Simulation summary

(101)-oriented Ca4La2As3O2 surface (I4/mmm), 8.9 Å thick layer
functional: LDA
density of states within about 0.2 eV of the Fermi level: 0.514 states/eV per atom